Q: What does GW (G0W0@PBE) give for SiGe (R3m) (+1.6% equibiaxial strain in (0001))?
A: The calculated band gap is 0.8 eV.
Experiment gives Si0.5Ge0.5 (alloy, amorphous) an optical gap of 1.45 eV (film, hydrogenated a-Si,Ge:H, about 50 at.% Ge, glow discharge, Tauc plot).

Task: estimate the MACE-MPA-0 (machine-learned potential) result for Zr2Al3C4 (P6_3/mmc) (ε_[11-20] = -1%, uniaxial).
Answer: energy relative to the unstrained cell 1.352 meV/atom and uniaxial stress, positive in tension -3.627 GPa

Q: What does PBE give for HfSn3O8 (Pmmm)?
A: The density is 7.248 g/cm³, the mean distance to the nearest neighbour is 2.092 Å, the lattice constant a is 3.232 Å, the lattice constant b is 6.840 Å, the lattice constant c is 6.867 Å and the mean distance from the Sn site to its 6 nearest neighbours is 2.095 Å.

Q: What does MACE-MPA-0 (machine-learned potential) give for CoNiCu (I4mm)?
A: The bulk modulus is 172 GPa.

Q: What does PBEsol give for Zr8Si7Ge (C2/m)?
A: The density of states within about 0.4 eV of the Fermi level is 0.438 states/eV per atom.

Task: estimate the PBE result for lanthanum scandate (LaScO3) (P3m1) (P = 4 GPa).
Answer: electron effective mass 1.07 m_e

Task: estimate the PET-OMAD-S (machine-learned potential) result for SrSiP (R3).
Answer: volume 23 Å³/atom

Q: What does PBE0@PBE give for Mg4PCl5 (P-62m)?
A: The calculated smallest direct gap is 4.410 eV.

Q: What does PBE give for InAlO3 (P6_3/mmc) (+2% equibiaxial strain in (10-10)) (remark: without LO-TO splitting)?
A: The highest zone-center phonon is 693 cm-1.

Q: What does PBE give for MgZnO2 (P3m1) (+1% equibiaxial strain in (0001))?
A: The volume is 12 Å³/atom.

Task: estimate the r²SCAN+rVV10 result for Ni2Cu2N (P4/mmm) (remark: doubtful).
Answer: density of states within about 0.2 eV of the Fermi level 0.414 states/eV per atom and spin polarisation near the Fermi level -42.42 %

Q: What does PBE give for Rb4CuPBr3 (P-6m2)?
A: The volume is 42 Å³/atom.

Q: What does r2SCAN give for TiNbSi4 (F222) (ε_[001] = +1.5%, uniaxial)?
A: The density of states within about 0.2 eV of the Fermi level is 0.255 states/eV per atom.

Q: What does PET-OMAD-S (machine-learned potential) give for La2ReO5 (I4/m) (ε_[110] = -1%, uniaxial)?
A: The energy relative to the unstrained cell is 0.633 meV/atom and the uniaxial stress, positive in tension is -0.780 GPa.

Q: What does RPBE give for PbCd2S3 (Cc) (ε = -3.6% along [010], all other strain components zero)?
A: The electron effective mass is 0.74 m_e.

Task: estimate the RPBE result for cubic zirconium nitride.
Answer: density of states within about 0.2 eV of the Fermi level 0.345 states/eV per atom and mean Fermi velocity 9.950 10⁵ m/s

Q: What does PBEsol give for Au3Ag3Sn2 (P-6m2)?
A: The volume is 18 Å³/atom.

Q: What does PBE give for MgCdZn2O4 (Cm)?
A: The electron effective mass is 0.17 m_e.

Task: estimate the PBE result for cubic perovskite barium titanate (+2.4% equibiaxial strain in (110)).
Answer: energy relative to the unstrained cell 15.12 meV/atom and mean in-plane stress, positive in tension 7.635 GPa

Q: What does PET-MAD-S 1.6 (machine-learned potential) give for gallium bismuthide (GaBi) (Pm-3m)?
A: The formation energy is 0.3 eV/atom.

Q: What does MACE-MPA-0+D3(BJ) (machine-learned potential) give for W4S7Se (P3m1) (-3% uniaxial strain along [11-20])?
A: The volume is 18 Å³/atom.

Q: What does LDA give for CuInAg (I4mm) (in the CuInSn lattice) (remark: doubtful)?
A: The mean Fermi velocity is 10.63 10⁵ m/s.

Task: estimate the PBEsol result for Ga2AlN3 (P3m1) (+3% equibiaxial strain in (0001)) (remark: without LO-TO splitting).
Answer: highest zone-center phonon 725 cm-1

Q: What does GW (G0W0@PBE) give for cubic cesium lead fluoride?
A: The calculated band gap is 4.4 eV.